B2AsBi (P-4m2) / PBE+SOC / volume per atom 17.3 A^3/atom